isolated Mn adatom at the A-type step (square microfacet) of Hf(0001); RPBE (remark: the same calculation in r2SCAN+rVV10 missed its lab check on barriers; the program warned about an electronic state; functionals disagree on its spin; the slab's magnetism may be an artefact); ledge diffusion barrier, hopping at the foot of the step 0.424 eV; step-descent barrier by hopping, from the upper step edge 0.897 eV; ΔE_ES for the hopping mechanism, E_TS(descent) − E_TS(terrace) 0.861 eV